Computed values

Mg2As2O7 (magnesium pyroarsenate) (P-1) by r2SCAN (remark: doubtful) => hole effective mass m_h* harmonically averaged over directions 3.939 m_0
ZnAc2O4 (I4/mmm), +0.5% (001) biaxial strain by PBEsol => hole effective mass m_h* harmonically averaged over directions 0.685 m_0, strain energy 0.478 meV per atom, mean biaxial stress (tension positive) 1.196 GPa
C2H6Zn (P2_1/c), P = 1 GPa by LDA (remark: doubtful) => hole effective mass m_h* harmonically averaged over directions 1.832 m_0
HfSiO4 (Cmmm), -2.4% biaxial strain in the (010) plane by mBJ => hole effective mass m_h* harmonically averaged over directions 1.998 m_0
KTlCdSnTe4 (I222) by r2SCAN => hole effective mass m_h* harmonically averaged over directions 0.664 m_0, Voigt–Reuss–Hill shear modulus 12.17 GPa, E_VRH 30.54 GPa, ν_H 0.255, polycrystalline longitudinal elastic wave velocity v_l 2.494 km/s
Sr2ZrPtO6 (I4/m) by WC (remark: doubtful) => hole effective mass m_h* harmonically averaged over directions 1.870 m_0
GaAl4P4As (I-4) by PBEsol => hole effective mass m_h* harmonically averaged over directions 0.297 m_0, Voigt–Reuss–Hill shear modulus 45.63 GPa, E_VRH 115.8 GPa, single-crystal elastic constant C11 134.8 GPa, single-crystal elastic constant C12 52.52 GPa
GaAlSe2 (P-6m2), -2% biaxial strain in the (0001) plane by rev-vdW-DF2 => hole effective mass m_h* harmonically averaged over directions 0.341 m_0, median optical transition energy 4.728 eV, strain energy 7.388 meV per atom, mean biaxial stress (tension positive) -2.356 GPa